Compound; Space group; Case; Theory; Magnetization M [μ_B/atom]
Ni₄Co₃Mo; I4/mmm; -; TASK; 0.90
CrMnAsP; Pm; 1 + 1 superlattice; DFT (PBEsol); 0.70